Simulation summary

In2NSr4 in I41/amd was studied in r²SCAN, where its bulk resistivity times mean free path along the axis where the product is largest equals 169 ×10⁻¹⁶ Ω m².

Within r²SCAN, Al9Ni2Sr in I41/amd is found to have a magnitude of e²qQ/h at the Ni site of 3.17 MHz and a highest pure quadrupole resonance frequency of nickel of 1.62 MHz.

CdCs2O6Se2 in R-3m was studied in HSE06, where its calculated smallest valence-to-conduction band separation at the same k-point equals 5.52 eV and its calculated SOC-corrected band gap equals 5.32 eV.

IrMgPtZr in F-43m was studied in r²SCAN, where its number of electrons in occupied 4d states per Zr atom equals 3.1, its centre of gravity of the occupied Zr 4d states with respect to the Fermi energy equals -3.47 eV, its number of electrons in occupied 5d states per Ir atom equals 8.2, its centre of gravity of the occupied Ir 5d states with respect to the Fermi energy equals -2.93 eV, its number of electrons in occupied 5d states per Pt atom equals 9.1 and its centre of gravity of the occupied Pt 5d states with respect to the Fermi energy equals -3.99 eV.